Rb2PtI6 in Fm-3m, -3% biaxial strain in the (001) plane; PET-MAD-S 1.6+D3(BJ) (machine-learned potential); energy difference ΔE with respect to the unstrained lattice 5.041 meV atom⁻¹; mean biaxial stress (tension positive) -0.757 GPa
Cd4SeTe3 in P3m1, -1% biaxial strain in the (0001) plane; DFT-PBE; energy difference ΔE with respect to the unstrained lattice 1.495 meV atom⁻¹; mean biaxial stress (tension positive) -0.672 GPa
strontium aluminum zirconium oxide (SrAl₆ZrO₁₂) in #5, (100) in-plane biaxial strain of -1%; SevenNet-l3i5+D3(BJ) (machine-learned potential); energy difference ΔE with respect to the unstrained lattice 1.542 meV atom⁻¹; mean biaxial stress (tension positive) -2.086 GPa
HfZrO4 in Pc, +1.5% biaxial strain in the (100) plane; PET-OMAD-S (machine-learned potential); energy difference ΔE with respect to the unstrained lattice 6.044 meV atom⁻¹; mean biaxial stress (tension positive) 5.535 GPa
MnK₂PI in #46, (100) in-plane biaxial strain of +1%; MACE-MPA-0 (machine-learned potential) (remark: not the ground state); energy difference ΔE with respect to the unstrained lattice 0.775 meV atom⁻¹; mean biaxial stress (tension positive) 0.359 GPa
strontium titanium tin oxide (Sr₂TiSnO₆) in #83, (110) in-plane biaxial strain of -2.25%; rigid-ion Morse (force field) (remark: doubtful); energy difference ΔE with respect to the unstrained lattice 12.52 meV atom⁻¹; mean biaxial stress (tension positive) -7.296 GPa
Sn₅Ge₃Si₄ in #156, uniaxially strained by -3% along [11̄00]; DFT-PBEsol (remark: doubtful); energy difference ΔE with respect to the unstrained lattice 5.318 meV atom⁻¹
Ca3PCl3 in Pm-3m, +2.4% shear strain between [110] and [001]; revTPSS; energy difference ΔE with respect to the unstrained lattice 1.005 meV atom⁻¹; shearing stress (τ) 0.510 GPa
PbSnSeTe in #160, uniaxially strained by -1.2% along [0001]; rev-vdW-DF2; energy difference ΔE with respect to the unstrained lattice 0.575 meV atom⁻¹; uniaxial tensile stress (negative in compression) -0.508 GPa
ordered Ba₀.₅Sr₀.₅ZrO₃ in #123, (001) in-plane biaxial strain of +3.6%; rigid-ion Morse (force field); energy difference ΔE with respect to the unstrained lattice 44.18 meV atom⁻¹; mean biaxial stress (tension positive) 12.24 GPa
PbBe2Ge2 in P4/nmm, +3% uniaxial strain along [100]; DFT (LDA); energy difference ΔE with respect to the unstrained lattice 2.481 meV atom⁻¹; uniaxial tensile stress (negative in compression) 1.298 GPa
ordered Ge₀.₁₂₅Si₀.₈₇₅ in #121, -1.5% equibiaxial strain in (001), other strain components zero; GFN1-xTB (tight binding); energy difference ΔE with respect to the unstrained lattice 6.137 meV atom⁻¹; mean biaxial stress (tension positive) -3.065 GPa
Au-Ag compound Au₅Ag₂ in #166, (0001) in-plane biaxial strain of -0.75%; EAM (force field); energy difference ΔE with respect to the unstrained lattice 1.286 meV atom⁻¹; mean biaxial stress (tension positive) -1.653 GPa
Ag-Al compound AgAl in #166, +2.4% equibiaxial strain in (0001), other strain components zero; EAM (force field) (remark: doubtful: it relaxed to a cell whose proportions differ from the given one's by over 8%); energy difference ΔE with respect to the unstrained lattice 13.04 meV atom⁻¹; mean biaxial stress (tension positive) 4.645 GPa
cubic perovskite CsCdF3 in Pm-3m, +1% biaxial strain in the (001) plane; PET-OMat-S (machine-learned potential); energy difference ΔE with respect to the unstrained lattice 1.158 meV atom⁻¹; mean biaxial stress (tension positive) 0.957 GPa
Ti-Mo compound TiMo in #65, (001) in-plane biaxial strain of -1%; EAM (force field) (remark: doubtful: it relaxed to a cell whose proportions differ from the given one's by over 8%); energy difference ΔE with respect to the unstrained lattice 3.588 meV atom⁻¹; mean biaxial stress (tension positive) -3.538 GPa
molybdenum nickel phosphide (MoNiP₂) in #164, (0001) in-plane biaxial strain of +1.6%; MACE-MPA-0 (machine-learned potential); energy difference ΔE with respect to the unstrained lattice 4.939 meV atom⁻¹; mean biaxial stress (tension positive) 3.596 GPa
TiRu2IrO8 in P2/m, +1.6% uniaxial strain along [100]; SevenNet-0 (machine-learned potential); energy difference ΔE with respect to the unstrained lattice 0.744 meV atom⁻¹; uniaxial tensile stress (negative in compression) 1.376 GPa
cadmium arsenide (CdAs) in #61, (001) in-plane biaxial strain of +1.6%; DFT-PBEsol; energy difference ΔE with respect to the unstrained lattice 3.392 meV atom⁻¹; mean biaxial stress (tension positive) 1.577 GPa
C14 Os₂Y, (0001) in-plane biaxial strain of -1.5%; PET-OMAD-S (machine-learned potential); energy difference ΔE with respect to the unstrained lattice 6.878 meV atom⁻¹; mean biaxial stress (tension positive) -4.448 GPa
ordered In₀.₅Ga₀.₂₅Al₀.₂₅N in #8, (001) in-plane biaxial strain of -1%; DFT-PBE; energy difference ΔE with respect to the unstrained lattice 2.310 meV atom⁻¹; mean biaxial stress (tension positive) -2.659 GPa
Mg2ZnO3 in Immm, -1.6% biaxial strain in the (010) plane; PET-OMAD-S (machine-learned potential); energy difference ΔE with respect to the unstrained lattice 5.005 meV atom⁻¹; mean biaxial stress (tension positive) -5.441 GPa
Zn2SSe in R3m, +0.75% uniaxial strain along [1-100]; PET-OMAD-S+D3(BJ) (machine-learned potential); energy difference ΔE with respect to the unstrained lattice 0.333 meV atom⁻¹; uniaxial tensile stress (negative in compression) 0.676 GPa
PdSeO₃, two-dimensional structure, in-plane strain: +3%, biaxial; DFT-PBEsol; energy difference ΔE with respect to the unstrained lattice 1.891 meV atom⁻¹; avg. in-plane σ_2D (tension > 0) 0.513 N/m
zinc-blende CdS, (110) in-plane biaxial strain of +1.5%; PET-OMat-S (machine-learned potential); energy difference ΔE with respect to the unstrained lattice 3.168 meV atom⁻¹; mean biaxial stress (tension positive) 1.279 GPa
ordered Cd₀.₅Zn₀.₅Se in #160, +4.5% equibiaxial strain in (0001), other strain components zero; DFT-PBEsol; energy difference ΔE with respect to the unstrained lattice 35.16 meV atom⁻¹; mean biaxial stress (tension positive) 4.702 GPa
SiO2 in P6222, +0.75% uniaxial strain along [1-100]; BKS (force field); energy difference ΔE with respect to the unstrained lattice 0.326 meV atom⁻¹; uniaxial tensile stress (negative in compression) 1.018 GPa
Rh-Co compound RhCo in #166, (112̄0) in-plane biaxial strain of -2%; MACE-MPA-0 (machine-learned potential); energy difference ΔE with respect to the unstrained lattice 15.11 meV atom⁻¹; mean biaxial stress (tension positive) -9.627 GPa
ordered Zr₀.₅Ti₀.₅Si₂ in #12, +1% equibiaxial strain in (010), other strain components zero; PET-MAD-S 1.6 (machine-learned potential); energy difference ΔE with respect to the unstrained lattice 2.685 meV atom⁻¹; mean biaxial stress (tension positive) 2.708 GPa
ordered W₀.₅Mo₀.₅S₂, two-dimensional structure, in-plane strain: +2%, biaxial; Stillinger-Weber (force field); energy difference ΔE with respect to the unstrained lattice 9.688 meV atom⁻¹; avg. in-plane σ_2D (tension > 0) 2.619 N/m
Fe2Co3Ni in P3m1, +3% biaxial strain in the (11-20) plane; MACE-MPA-0 (machine-learned potential); energy difference ΔE with respect to the unstrained lattice 19.62 meV atom⁻¹; mean biaxial stress (tension positive) 9.024 GPa
Sn₂SiGe₃ in #156, (0001) in-plane biaxial strain of +0.75%; GFN1-xTB (tight binding); energy difference ΔE with respect to the unstrained lattice 1.079 meV atom⁻¹; mean biaxial stress (tension positive) 0.866 GPa